First-principles data

Task: estimate the LDA result for neutral Kr_i in Ir2Al3 [P-3m1] (45 atoms/cell).
Answer: density of states within about 0.4 eV of the Fermi level 0.382 states/eV per atom

Task: estimate the r²SCAN result for a neutral Au vacancy (10-fold site) in Ti3Au4 [I4/mmm] (35-atom cell).
Answer: density of states within about 0.4 eV of the Fermi level 0.569 states/eV per atom, spin polarisation near the Fermi level 13.81 %, net spin moment of the cell 3.231 μB and largest spin moment on one atom 0.596 μB

Q: What does sX-LDA give for the (11-20) surface of Cd4ZnS4Se [R3m] (8.2 Å film)?
A: The calculated smallest direct gap is 2.345 eV.

Task: estimate the r²SCAN result for FeIr2Pd(11-20) [R3m] (8.1 Å thick film).
Answer: calculated band gap 0.00 eV

Task: estimate the Stillinger-Weber (force field) result for HgZn2Te3 [I-4m2].
Answer: lowest optical phonon at the zone centre (negative if imaginary) 51.44 cm⁻¹

Q: What does r2SCAN+SOC give for Ba2Ca3Ag2(1 1 0) [C2/m] (4.2 Å thick film)?
A: The density of states within about 0.2 eV of the Fermi level is 0.968 states/eV per atom.

Task: estimate the r2SCAN+rVV10 result for Al_Si in CuSiO3 [Pmma] (x_Al = 8.33%) (remark: not the ground state).
Answer: lattice constant a 8.472 Å, lattice constant b 2.835 Å, lattice constant c 4.646 Å, mean distance from the doped site to its 4 nearest neighbours 1.763 Å and change in volume per atom -0.401 %

Task: estimate the HSE06 result for the (001) surface of TaPt8 [I4/mmm] (3.9 Å film).
Answer: density of states within about 0.2 eV of the Fermi level 0.554 states/eV per atom

Task: estimate the HSE06 result for Si_B in a sheet of BSe (substitution level 1/32) (remark: doubtful: it includes the strain energy of another functional's geometry).
Answer: substitution energy 2.52 eV

Q: What does PBEsol give for Ti_Zr in ZrTa3C4 [Pmmm] (substitution level 1/4)?
A: The density of states within about 0.4 eV of the Fermi level is 0.320 states/eV per atom.

Q: What does PBEsol give for Ca2Pt2In [C2/c]?
A: The volume is 22.1 Å³/atom.

Task: estimate the PBEsol result for neutral Vac_Rh in Nb2Ir9Rh [P4/mmm] (48 atoms/cell).
Answer: density of states within about 0.4 eV of the Fermi level 0.776 states/eV per atom